Calculated properties

| crystal | symmetry | system | method | remark | electron effective mass [m_0] |
|---|---|---|---|---|---|
| Sr₂PbB₃P₃O₁₅ | C2 | uniaxial strain ∥ [100]: +3%, transverse dimensions constant | DFT (r2SCAN) | doubtful | 2.79 |
| Sr4CdS5 | I4/mmm | - | DFT (r2SCAN) | - | 0.37 |
| Li2TlCl5 | I4mm | - | DFT (PBEsol) | - | 0.47 |
| Ti₂PtNiSi₂ | R3m | - | DFT (PBEsol) | doubtful: two programs disagree under PBEsol | 2.73 |
| KAlO₂ | Pbca | under biaxial strain of +1.6% in the (001) plane, other dimensions fixed | DFT (LDA) | - | 0.43 |
| Ge3SeTe2 | P3m1 | - | DFT (r2SCAN) | - | 0.23 |
| LiLuNiPb | F4̄3m | under biaxial strain of +1.5% in the (001) plane, other dimensions fixed | hybrid DFT (HSE06) | doubtful | 0.48 |
| BaRhO₆Cl | P312 | - | TASK | - | 1.80 |
| RbKSnCl₆ | I4̄ | - | DFT (LDA) | - | 0.52 |
| Ga7AlTe2Se6 | P3m1 | -2% uniaxial strain along [1-100] | GLLB-SC | - | 0.44 |
| SrTiIrGa | F-43m | - | HLE16 | doubtful | 0.34 |
| MgCd₂ZnTe₄ | Pmm2 | - | DFT (r2SCAN) | - | 0.13 |
| BaAl₂Ga₂O₇ | P6₃/m | under 6 GPa | r2SCAN+rVV10+SOC | - | 0.40 |
| CF₄ | Cmc2₁ | under 3 GPa | mTASK | - | 0.86 |
| beta-V2O5 | P21/m | +1% biaxial strain in the (001) plane | rev-vdW-DF2 | doubtful | 1.08 |
| ScZrNO₂ | Imma | - | SCAN | - | 0.37 |
| Sr₂SiO₄ | I4/mmm | - | DFT (LDA) | - | 0.52 |
| NiPtO₄ | P3̄m1 | uniaxial strain ∥ [0001]: -3%, transverse dimensions constant | optB88-vdW | doubtful: the gap is so narrow that the bands may be inverted | 1.19 |
| In₂AlN₃ | P3m1 | +1.5% [0001] uniaxial strain | LAK | - | 0.13 |
| LiGaS2 | I-42d | - | vdW-DF3-opt2 | - | 0.34 |
| Zr₂SnS₆ | P3̄m1 | - | rev-vdW-DF2 | - | 0.53 |
| Sr₂YBiO₂Te₃ | Cm | (001) in-plane biaxial strain of -2.4% | DFT (r2SCAN) | - | 0.63 |
| MgCdZn4Te6 | Cm | - | DFT (r2SCAN) | - | 0.13 |
| Sr2ScTaO6 | P4/mmm | - | DFT (r2SCAN) | doubtful | 0.46 |
| C₁₄H₁₀Br₂ | P2₁/c | under 1 GPa | HSE06+D3 | doubtful: the result may have an error that comes from the set-up or the analysis | 2.39 |
| Cs3TaS4 | I-42m | - | hybrid DFT (HSE06) | - | 0.85 |
| C6H22Br4N2Sn | P-1 | at 4 GPa | DFT (LDA) | - | 1.05 |
| C34H16 | P21/c | -0.75% biaxial strain in the (001) plane | SCAN+rVV10 | - | 1.32 |
| orthorhombic LaTaO₄ | - | +2.25% shear deformation between [001] and [100] | DFT (PBEsol) | - | 1.47 |
| C4H9NO2Se | P-1 | +0.5% uniaxial strain along [010] | rVV10 | doubtful | 2.15 |
| ordered AlP₀.₆As₀.₄ | C2 | - | hybrid DFT (HSE06) | doubtful | 0.31 |
| AlPO₂Se₂ | P1 | - | hybrid DFT (HSE06) | - | 0.80 |